hydroxylated (101) surface of α-cristobalite SiO2, 4.9 OH nm⁻², all single silanols, reaction O-BCl2* + NH3 → O-BCl(NH2)* + HCl (co-reactant's ligand exchange; following O-H* + BCl3 → O-BCl2* + HCl; the grafted B is bonded to one O of the surface), A = 1.63 nm² per surface cell | r²SCAN+rVV10 | transition-state interatomic distance of the H–Cl bond made in the reaction: 1.97 Å | transition-state interatomic distance of the B–N bond made in the reaction: 1.54 Å | TS bond length of the N–H bond that is cleaved: 1.07 Å | TS bond length of the B–Cl bond that is cleaved: 2.88 Å | lower bound on ν‡ (imaginary mode, absolute value): 100 cm⁻¹